Formula; Case; Functional; Remark; Result
amorphous gallium zinc oxide with an atomic Ga:Zn ratio of 1:2; "O atom (bonded to 2 Ga and 1 Zn; 3.39 Å from the defect) at an O vacancy holding one H (charge -1; as H on metal; the missing O was bonded to 2 Ga and 1 Zn; nearest metals Ga at 1.6 Å, Ga at 1.7 Å, Zn at 2.1 Å, Zn at 2.6 Å and Zn at 3.5 Å)"; LAK on r2SCAN geometries; "such values missed their lab check; a learned potential made the glass; metals trap two of the electrons, and in HSE06 such forms are almost never as stable as charge +1"; ¹⁷O QCC (C_Q) 4.99 MHz
Ta2O5 with an amorphous structure; reaction Ta-O + H2O → Ta-OH + H-O of one molecule with one Ta-O bond, at the TS geometry, for one 2.07 Å bond chosen as representative, with 6 O around the Ta under attack and 3 Ta around the leaving O, at 106° and 106° to the bond; r2SCAN+rVV10; "a learned potential made the glass; other bonds change too; the attacked bond doesn't fully break"; "partial charge of the attacked tantalum from Bader analysis 2.94 e; net atomic charge of the leaving O from Bader analysis -1.29 e; net Bader charge on the reacting molecule's O -1.30 e; atoms-in-molecules (AIM) net charge of the transferred hydrogen 0.64 e"
Ga-doped 4H-SiC (P6₃mc, 3.0×10²¹ cm⁻³, 6.25% of C sites substituted); neutral impurity under periodic boundary conditions, hexagonal-layer site surrounded by 4 Si, site-symmetry group 3m, cell held at the undoped r2SCAN lattice, without spin-orbit coupling; LAK on r2SCAN geometries; "not checked against measurements; another form is close in energy, and other methods may prefer it; the valence band edge is ill-defined"; "computed mean energy of the lowest majority-spin impurity band in the gap (above the valence band edge) 0.91 eV; computed bottom of the lowest majority-spin impurity band in the gap (above the valence band edge) 0.51 eV; computed top of the lowest majority-spin impurity band in the gap (above the valence band edge) 2.37 eV; occupied fraction of the lowest majority-spin defect band in the energy gap 97 %; share on Ga of the lowest majority-spin impurity band in the gap 34 %; share on Ga's neighbors of the lowest majority-spin impurity band in the gap 27 %"
otherwise H-terminated Si(001)-(2×1) with nonrebonded SB steps; reaction SiCl4(g) → SiCl3* + Cl* (dissociative adsorption) at two neighbouring atoms of a step's edge (bare Si and bare Si), in-plane supercell area 4.73 nm²; transition-state theory on RPBE//r2SCAN+rVV10; "r2SCAN+rVV10 missed its lab check on barriers; a spin crossing wasn't calculated"; "log10(rate/s⁻¹) per free site from the gas at 1 Torr, 400 °C -9.0; log10(rate/s⁻¹) per free site from the gas at 1 Torr, 600 °C -6.4; log10(rate/s⁻¹) per free site from the gas at 1 Torr, 800 °C -4.8; log10(rate/s⁻¹) per free site from the gas at 1 Torr, 1000 °C -3.6"